Simulation summary

silicon, platinum at a substitutional site neighboring the oxygen interstitial (Pt_Si–O_i), charge -1, spin 1/2, about Cs symmetry, nucleus: Pt with 4 Si at 2.29 to 2.34 Å, part of the defect and with the most spin / r2SCAN on HSE06 geometries (remark: transition-metal guests' couplings missed their lab check; sensitive to the k-mesh; rough, as it's sensitive to the k-mesh; the orbital term is left out, and may be large; in a test radical the isotropic part was over 25% off the all-electron value) / axial hyperfine parameter b for platinum-195 (defined by A∥ = a + 2b): 261 MHz